Simulation summary

We ran DFT-PBEsol on cubic Sr2MnReO6 (Fm-3m) (under 8 GPa pressure) (remark: doubtful) and found that its DOS within ~0.2 eV of EF is 0.296 states/eV per atom, its spin polarization ratio near the Fermi energy is -4.76 % and its highest spin magnetic moment among all atomic sites is 2.503 μ_B.

When orthorhombic Mn2PtPdNi4 (Pmm2) is calculated with optB88-vdW+SOC, the DOS within ~0.2 eV of EF is 0.956 states/eV per atom, the highest spin magnetic moment among all atomic sites is 3.397 μ_B and the largest magnitude of the atomic orbital moment μL is 0.059 μ_B.

We ran DFT-r2SCAN on CaRhCoP2 (I-4m2) and found that its DOS within ~0.2 eV of EF is 0.450 states/eV per atom, its spin polarization ratio near the Fermi energy is 26.79 % and its highest spin magnetic moment among all atomic sites is 0.973 μ_B.

We ran DFT-r2SCAN on tetragonal RhCu4Ag4 (I4/mmm) and found that its DOS within ~0.2 eV of EF is 0.346 states/eV per atom.

We ran DFT (LDA) on Zr2Si (P63/mmc) and found that its DOS within ~0.2 eV of EF is 0.425 states/eV per atom.

We ran r2SCAN+rVV10 on tetragonal HfPdAu (I4mm) and found that its DOS within ~0.2 eV of EF is 0.329 states/eV per atom and its average vF is 6.078 10⁵ m/s.

We ran AM05 on tetragonal TaCo4Al5 (P4/mmm) (biaxial ε∥ = -0.5%, (001) plane) and found that its DOS within ~0.2 eV of EF is 0.485 states/eV per atom.

We ran DFT-PBEsol on TiWNiCu (Pm) and found that its DOS within ~0.2 eV of EF is 0.675 states/eV per atom.

We ran DFT (LDA) on monoclinic Ti4Si3Ge (P2/m) and found that its DOS within ~0.2 eV of EF is 0.547 states/eV per atom.

We ran DFT-r2SCAN on tetragonal PrTiGe (P4/nmm) (remark: doubtful) and found that its DOS within ~0.2 eV of EF is 1.164 states/eV per atom and its spin polarization ratio near the Fermi energy is 24.83 %.

When tetragonal Ti4MoCu3 (P4/mmm) is calculated with MS1, the DOS within ~0.2 eV of EF is 0.794 states/eV per atom, the spin polarization ratio near the Fermi energy is 2.47 % and the highest spin magnetic moment among all atomic sites is 0.755 μ_B.

We ran DFT-PBEsol on BaNi2O3 (Cmmm) and found that its DOS within ~0.2 eV of EF is 0.710 states/eV per atom, its spin polarization ratio near the Fermi energy is -23.64 % and its highest spin magnetic moment among all atomic sites is 0.195 μ_B.

We ran DFT-PBEsol on Pu (Fddd) (+3.6% biaxial strain in the (010) plane) and found that its DOS within ~0.2 eV of EF is 2.114 states/eV per atom, its average vF is 2.394 10⁵ m/s, its strain energy per atom is 53.79 meV/atom and its ⟨σ∥⟩ (tension positive) is 13.29 GPa.

When monoclinic Ir3Sn4 (C2/m) is calculated with DFT (LDA), the DOS within ~0.2 eV of EF is 0.551 states/eV per atom.

When cubic VNi5 (F-43m) (same cell size and shape as TaNi5) is calculated with DFT-PBEsol, the DOS within ~0.2 eV of EF is 0.886 states/eV per atom.

We ran LAK on rhombohedral Hf3Ru4Sb (R-3m) and found that its DOS within ~0.2 eV of EF is 0.826 states/eV per atom.

When tetragonal LuNiGa5 (P4/mmm) (biaxial ε∥ = +1.5%, (001) plane) is calculated with r2SCAN+SOC, the DOS within ~0.2 eV of EF is 0.344 states/eV per atom, the strain energy per atom is 3.827 meV/atom and the ⟨σ∥⟩ (tension positive) is 2.465 GPa.

When rhombohedral CrMoO3 (R-3c) is calculated with v2-sregTM, the DOS within ~0.2 eV of EF is 0.844 states/eV per atom, the spin polarization ratio near the Fermi energy is 11.73 % and the highest spin magnetic moment among all atomic sites is 3.428 μ_B.

We ran OFR2 on orthorhombic Hf5ZrAlAs2 (Amm2) and found that its DOS within ~0.2 eV of EF is 0.275 states/eV per atom.

When monoclinic TiSb3P (Pm) is calculated with r2SCAN+SOC, the DOS within ~0.2 eV of EF is 0.576 states/eV per atom.

We ran OFR2 on tetragonal LaNi2GeSb (P4/nmm) and found that its DOS within ~0.2 eV of EF is 0.501 states/eV per atom.

When WAu4 (I4/m) is calculated with r2SCAN-L (remark: doubtful: the average over energy may be far from the value at the Fermi level itself, and can even change the other way), the DOS within ~0.2 eV of EF is 0.948 states/eV per atom.

When tetragonal Sc2ZnSb4 (P-4m2) (biaxial ε∥ = +0.8%, (001) plane) is calculated with DFT-PBEsol (remark: doubtful: the k-mesh, or the interpolation on it, may be too coarse), the DOS within ~0.2 eV of EF is 0.336 states/eV per atom.

When rhombohedral SrRhF6 (R-3m) is calculated with DFT-r2SCAN, the DOS within ~0.2 eV of EF is 0.639 states/eV per atom, the spin polarization ratio near the Fermi energy is -99.99 % and the highest spin magnetic moment among all atomic sites is 0.675 μ_B.

When Zr3SSe3Te2 (P3m1) (-2.4% biaxial strain in the (0001) plane) is calculated with MS-B86bl, the DOS within ~0.2 eV of EF is 0.251 states/eV per atom.

We ran DFT-r2SCAN on trigonal TaMoSi2C4 (P3m1) and found that its DOS within ~0.2 eV of EF is 0.397 states/eV per atom.

When NbNi8 (I4/mmm) (-0.75% biaxial strain in the (100) plane) is calculated with DFT-PBEsol, the DOS within ~0.2 eV of EF is 1.302 states/eV per atom, the spin polarization ratio near the Fermi energy is -15.21 %, the highest spin magnetic moment among all atomic sites is 0.106 μ_B, the strain energy per atom is 1.741 meV/atom and the ⟨σ∥⟩ (tension positive) is -3.133 GPa.

When hexagonal Zr2FeN (P63/mmc) is calculated with DFT (LDA), the DOS within ~0.2 eV of EF is 0.531 states/eV per atom, the spin polarization ratio near the Fermi energy is -6.65 %, the isotropic shear modulus μ (Hill approximation) is 82.87 GPa, the Hill-averaged Young's modulus is 216.9 GPa, the elastic stiffness c11 is 322.4 GPa and the elastic stiffness c12 is 117.1 GPa.

When FeNi4Cd3 (P4/mmm) is calculated with DFT-PBEsol, the DOS within ~0.2 eV of EF is 0.640 states/eV per atom, the spin polarization ratio near the Fermi energy is -34.80 % and the highest spin magnetic moment among all atomic sites is 2.846 μ_B.

We ran HSE12 on monoclinic MnFeCo3PtNi2 (P2/m) (biaxial ε∥ = +2.4%, (001) plane) and found that its DOS within ~0.2 eV of EF is 0.221 states/eV per atom, its spin polarization ratio near the Fermi energy is -32.79 % and its highest spin magnetic moment among all atomic sites is 4.028 μ_B.

We ran DFT-HSE06 on Ru2CuAl6 (Immm) (on the lattice of Ag2CuAl6) and found that its DOS within ~0.2 eV of EF is 0.364 states/eV per atom.

When orthorhombic Ag2Cu4Pt (Imm2) is calculated with DFT-PBEsol, the DOS within ~0.2 eV of EF is 0.331 states/eV per atom.